An O atom (bonded to 2 In and 2 Ga; 2.61 Å from the defect) at an O vacancy (charge 0; the missing O was bonded to 1 In and 2 Ga; nearest metals Ga at 1.7 Å, In at 1.9 Å, Ga at 2.4 Å, In at 3.3 Å and Ga at 3.4 Å) in melt-quenched amorphous InGaZnO₄ (quench rate 3 K/ps) was studied in r2SCAN (remark: such values missed their lab check; a learned potential made the glass), where its ¹⁷O quadrupolar coupling constant C_Q equals -4.19 MHz and its electric field gradient asymmetry parameter equals 0.57.